Computed values

r²SCAN run on tetragonal RhGa4Al (space group I4/mcm, No. 140) finished: cell volume per atom = 16.4 Å^3/atom
HSE06 run on tetragonal Y2IrNi (space group P4/mmm, No. 123) finished: near-Fermi-level density of states (DOS, window half-width ≈ 0.4 eV) = 0.426 states/eV per atom